First-principles data

1. PbSi3C2Ge2 (P3m1, no. 156), fixed SnSi3C2Ge2 cell: GFN1-xTB (tight binding) density of states within about 0.2 eV of the Fermi level 0.231 states/eV per atom
2. Na2TaBiO6 (P4/mmm, no. 123), uniaxially strained by +2% along [100]: PBE (remark: doubtful) density of states within about 0.2 eV of the Fermi level 0.165 states/eV per atom
3. CrAlB3 (Cm): PBEsol volume 9 Å³ per atom
4. PtCo3CuAl3 (P4mm, no. 99): PET-OMat-S (machine-learned potential) energy of formation -0.5 eV per atom
5. InAl3NAs3 (Cm, no. 8): optB88-vdW computed band gap 0.0 eV
6. Li2CuSn (F-43m, no. 216): PET-OMat-S (machine-learned potential) (remark: without LO-TO splitting) top optical phonon 371 cm⁻¹
7. CoPbH3 (Cmcm): LDA computed band gap 0.0 eV
8. MnCoGe (P63/mmc, no. 194): MACE-MPA-0 (machine-learned potential) energy of formation -0.2 eV per atom
9. InGaNSb (P3m1, no. 156), (0001) in-plane biaxial strain of -1%: PBEsol volume 21 Å³ per atom
10. Cr2PCl (P-4m2, no. 115): SevenNet-0 (machine-learned potential) (remark: doubtful: the cell is unstable against strain in DFT) elastic constant C11 59.85 GPa, elastic constant C12 61.22 GPa, elastic constant C13 65.59 GPa, elastic constant C33 191.2 GPa, elastic constant C44 2.89 GPa
11. Cd3SnSe3Te (P3m1, no. 156): PBEsol density 5.440 g/cm³, mean distance to the nearest neighbour 2.705 Å, lattice constant a 4.325 Å, lattice constant c 15.46 Å, mean distance from the Sn site to its 4 nearest neighbours 3.019 Å
12. W5Mo2 (Fmmm, no. 69), (001) in-plane biaxial strain of +3%: EAM (force field) energy relative to the unstrained cell 42.69 meV/atom, mean in-plane stress, positive in tension 13.56 GPa